formula; system; functional; remark; distance from the Ag atom to its nearest neighbour, C (charge +2) [Å]; displacement of the Ag atom from the lattice site (charge +2) [Å]
beta-SiC; Ag(Si) center; DD-RSH-CAM; this charge state isn't settled; 2.13; 0.01